DFT results

We ran PET-OMat-S (machine-learned potential) on cubic PbTiO3 (Pm-3m) (at 8 GPa) and found that its lowest q = 0 optical phonon frequency ν_opt (minus sign if imaginary) is -138.0 cm⁻¹.
When La₂FeScO₆ (R3̄, no. 148) is calculated with CHGNet 0.3.0 (machine-learned potential), the lowest q = 0 optical phonon frequency ν_opt (minus sign if imaginary) is -50.82 cm⁻¹.